a-InGaZnO4 model prepared by cooling at 3 K/ps, O atom (bonded to 3 In and 1 Ga; 3.90 Å from the defect) at an O vacancy holding one H (charge +1; as H on metal; the missing O was bonded to 3 In; nearest metals In at 1.9 Å, In at 2.2 Å, In at 2.3 Å, Ga at 2.9 Å and Ga at 3.5 Å); r2SCAN (remark: such values missed their lab check; a learned potential made the glass); ¹⁷O QCC (C_Q): 2.21 MHz; EFG asymmetry parameter η: 0.55